Simulation summary

With ωB97M-V//r2SCAN+rVV10, we obtain for the reaction O-H* + Hf(NEtMe)4 → O-Hf(NEtMe)3* + HNEtMe (Hf(NEtMe)4 = tetrakis(ethylmethylamido)hafnium) at a full inhibitor layer of (dimethylamino)trimethylsilane (bound by SiMe3(NMe2) + H* → SiC3H9* + C2H7N; 2.5 per nm²), less one molecule per cell, on a-HfO2 (6.7 OH/nm²) (A = 1.19 nm² per cell) (remark: not checked against measurements; crowded by its periodic images; one patch of a glass that a learned potential made; the top may be a constrained point on the way into the layer) an Ea from the adsorbed state of 0.50 eV.

Calculations on an O atom (bonded to 2 In and 1 Ga at 1.83 to 2.11 Å) in amorphous indium gallium zinc oxide with an atomic ratio of In:Ga:Zn = 3:1:2 (no defects, quench #5) with DFT-r2SCAN (remark: such values missed their lab check; a learned potential made the glass) yield a ¹⁷O quadrupolar coupling constant C_Q of 4.62 MHz and a quadrupolar asymmetry parameter ηQ of 0.37.

Calculations on a free pair of neutral ruthenium and silver atoms (energies in the center-of-mass system, classical scattering by the repulsive branch of the lowest state identified) with scalar-relativistic LDA (remark: not checked against measurements) yield a σm at 100 eV of 4.81 Å², a σm at 300 eV of 3.12 Å², a σm at 1000 eV of 1.82 Å² and a σm at 3000 eV of 1.00 Å².

With rev-vdW-DF2, we obtain for the reaction of gaseous Mo(CO)6 with 2 SiH3N(CH3)2(g) to give solid MoSi2, 2 HN(CH3)2(g), 6 CO(g) and 2 H2(g) (remark: this method missed its lab check, putting depositions too far uphill) a ΔE_elec of reaction of 3.81 eV, a free energy of reaction, ΔGr, at 200 °C and a partial pressure of 1 bar for each gas of -0.85 eV, a free energy of reaction, ΔGr, at 300 °C and a partial pressure of 1 bar for each gas of -1.76 eV and a free energy of reaction, ΔGr, at 400 °C and a partial pressure of 1 bar for each gas of -2.67 eV.

Calculations on the model's 12 Ge atoms bonded to three Si and one Ge in the Si0.75Ge0.25 in a stack of HfO2/SiO2 gate stack on Si0.75Ge0.25(001) biaxially strained to Si with PBEsol on HSE06 geometries (remark: atoms' shifts narrowly missed their lab check; one small model of the interface; the alloy is an ordered stand-in) yield an average initial-state Ge 2p core-level shift relative to the mean binding energy inside the Si0.75Ge0.25 of -0.05 eV, a min ΔEB(Ge 2p, initial state) relative to the Si0.75Ge0.25 interior mean of -0.30 eV and a top of the range of initial-state Ge 2p core-level shifts referenced to the average line inside the Si0.75Ge0.25 of 0.09 eV.

Calculations on O in an interstitial position (O_{i}) in RuAl (Pm-3m, #221) (ground-state configuration, O adjacent to 2 Al and 4 Ru, for H2O reacting to give dissolved O and free H2) with PBEsol on rescaled r2SCAN geometries (remark: not checked against measurements) yield a dissolution energy neglecting zero-point vibrations of 1.86 eV and a heat of solution with the ZPE correction calculated in r2SCAN of 1.65 eV.

With r2SCAN with semicore states, we obtain for an O atom (bonded to 1 In, 1 Ga and 1 Zn at 1.83 to 2.05 Å) (the higher in coupling of 2 such) in amorphous InGaZnO4 of low density (5.24 g/cm³) (defect-free, quenched sample 7) (remark: such values missed their lab check; a learned potential made the glass) a ¹⁷O quadrupolar coupling constant C_Q of 4.78 MHz.

Calculations on an O atom (neighbours Ga at 1.86 Å (which has 4 O), Zn at 1.95 Å (4 O), Zn at 2.00 Å (3 O), Zn at 2.24 Å (4 O); 2.69 Å from the defect) at an O vacancy (charge 0; the missing O was bonded to 4 Zn; nearest metals Zn at 1.6 Å, Zn at 1.7 Å, Zn at 1.8 Å, Zn at 1.9 Å and Zn at 2.7 Å) in amorphous indium gallium zinc oxide with an atomic ratio of In:Ga:Zn = 1:3:6 (spectrum broadened by 1 eV, photon energies calibrated using the experimental ZnO peak) with r2SCAN with half a core hole (remark: not checked against measurements; a learned potential made the glass) yield an O K-edge XAS peak cross-section (1st of 3 peaks) of 1.32 Mb, an O K-edge XANES peak height (absolute cross section, 2nd of 3 peaks) of 1.07 Mb and a σ_peak (O K-edge XAS, peak 3 of 3) of 0.60 Mb.

Calculations on the reaction Al-O + CH3OH → Al-OCH3 + H-O of one molecule with one Al-O bond in a-Al2O3 (at one 1.81 Å bond picked as typical, with the attacked Al bonded to 4 O, and the leaving O to 4 Al at angles of 105°, 106° and 109° to the bond, with the molecule beside it, before it reacts) with r2SCAN+rVV10 (remark: a learned potential made the glass; other bonds change too) yield a distance between the attacked Al and the leaving O of 1.87 angstrom, a distance between the attacked Al and the O of the molecule of 2.77 angstrom, a r(O_mol···H_transferred) of 0.99 angstrom and a separation between the departing oxygen and the hydrogen being transferred of 4.43 angstrom.

Calculations on the substitutional W-S pair (both on Cu sites) in Cu (Fm-3m, #225) (108-site supercell, 3.96 Å apart, on lattice sites 3.57 Å apart, sharing no host neighbours) with PBEsol on rescaled r2SCAN geometries (remark: the same calculation in r2SCAN missed its lab check on indium's pairs in Cu and Ag; the interaction reaches far, so further shells and periodic images may matter) yield a binding energy (positive for attraction) of -0.152 eV.

Calculations on the aqueous cleavage of the Si-Ge bond of SiHF2-GeH3 (a cluster model of SiGe) by OH⁻ (3 further explicit waters, etchant at 1 mol/L, associative path) with r2SCAN-D4/SMD//B3LYP-D4 (remark: this method missed its lab check; rough, as its top isn't a saddle; ωB97M-V's barriers for Ge and SiGe are far above those from measured etch rates) yield a ΔG‡ at 25 °C (maximum rise in G from the reactants or any prior minimum) of 36.0 kJ/mol and a lg(k/s⁻¹) per bond from Eyring theory at 25 °C and c(etchant) = 1 mol/L of 6.5.

Calculations on electron-impact cracking of HCNH gas to HCN⁺ + H + 2e⁻ (parent molecule: iminomethyl radical) with r2SCAN-D4//ωB97X-D3(BJ) (remark: not checked against measurements) yield a thermodynamic threshold energy at 0 K of 14.38 eV.